Computed values

## Ti₃Nb₂Ge₃ [P6₃/mcm], Hf_Ti center, substituted fraction x = 1/12
PET-OMat-S (machine-learned potential) results
ΔE_sub: -0.11 eV

## MgSn₄Se₅ [C2/m], Bi_Sn center (site 2 of 2), substituted fraction x = 1/12
GAM results
remark: doubtful: it includes the strain energy of another functional's geometry
ΔE_sub: 0.58 eV

## V₆Cr₅Al [C2/m], Ti_V center (next to 1 Al, 7 Cr and 6 V), substituted fraction x = 1/12
DFT (PBEsol) results
ΔE_sub: 0.26 eV

## CuCoSnS₄ [Imma], Sb_Co center, substituted fraction x = 1/4
BEEF-vdW results
remark: doubtful: it includes the strain energy of another functional's geometry
ΔE_sub: 0.95 eV

## MgLa₂GeO₆ [R3̄], H_O center, substituted fraction x = 1/18
MACE-MPA-0 (machine-learned potential) results
ΔE_sub: 5.04 eV

## 2H-WTe₂, Al_W center, substituted fraction x = 1/8
hybrid DFT (HSE06) results
remark: doubtful: it includes the strain energy of another functional's geometry
ΔE_sub: 2.05 eV

## Ti5ZnGa2 [C2/m], Au substituting for Zn, 1 in 4
DFT (r2SCAN) results
ΔE_sub: -0.61 eV

## gurimite (Ba₃V₂O₈), Zr_V center, substituted fraction x = 1/4
DFT-LDA results
remark: doubtful: it includes the strain energy of another functional's geometry
ΔE_sub: 2.18 eV

## MoNi₂Si₃ [Pmc2₁], Fe_Mo center, substituted fraction x = 1/4
r2SCAN+rVV10 results
ΔE_sub: 1.04 eV

## ordered In₀.₅Ga₀.₅As [I4̄2m], Ge_In center (site 1 of 2), substituted fraction x = 1/8
DFT (PBEsol) results
remark: doubtful
ΔE_sub: 0.83 eV

## YB₆ [Pm3̄m], K_Y center, substituted fraction x = 1/4
r2SCAN+rVV10 results
remark: doubtful
ΔE_sub: 1.14 eV

## Sr2Bi2O7 [Imma], Y substituting for Sr (site 1 of 2), 1 in 8
r2SCAN+SOC results
ΔE_sub: -2.52 eV

## Hf₃Sn₂S₇Se₃ [P3m1], P_Se center (site 3 of 3), substituted fraction x = 1/9
r2SCAN+D3(BJ) results
ΔE_sub: 1.97 eV

## Heusler HfAu₂In, Pb_In center, substituted fraction x = 1/8
r2SCAN+rVV10 results
remark: doubtful: it includes the strain energy of another functional's geometry
ΔE_sub: 1.39 eV

## ZnIn₄Ga₅ [P1], Tl_Ga center (site 2 of 5), substituted fraction x = 1/15
DFT (PBEsol) results
ΔE_sub: 0.21 eV

## CeMnNi₄ [F4̄3m], Y_Ce center, substituted fraction x = 1/4
TM results
remark: doubtful: it includes the strain energy of another functional's geometry
ΔE_sub: 0.00 eV

## Fe2P2O7 [C2/m], Ge substituting for P, 1 in 6
DFT (r2SCAN) results
remark: doubtful: the reference from which the result counts may be unsound
ΔE_sub: 0.60 eV

## Cu₂TlInS₄ [I4̄], Ti_In center, substituted fraction x = 1/4
hybrid DFT (HSE06) results
remark: doubtful: it includes the strain energy of another functional's geometry
ΔE_sub: -0.91 eV

## Hf₂MnIr [P4/mmm], Ni_Ir center, substituted fraction x = 1/8
N12 results
remark: doubtful: it includes the strain energy of another functional's geometry
ΔE_sub: 0.98 eV

## NbRuCu [I4mm], Ti_Nb center, substituted fraction x = 1/9
r2SCAN+SOC results
ΔE_sub: -0.79 eV

## Na₃Pt₁₀Si₅ [R32], Au_Pt center (site 1 of 3), substituted fraction x = 1/20
rVV10 results
ΔE_sub: 0.35 eV

## ordered BaMg₁.₅Zn₀.₅ [R3̄m], Cd_Mg center, substituted fraction x = 1/12
DFT (PBEsol) results
ΔE_sub: -0.39 eV

## AlB2-type VB2 [P6/mmm], Cr substituting for V, 1 in 8
hybrid DFT (HSE06) results
ΔE_sub: 2.56 eV

## 2H-WSe₂, Si_W center, substituted fraction x = 1/8
rVV10 results
ΔE_sub: 3.49 eV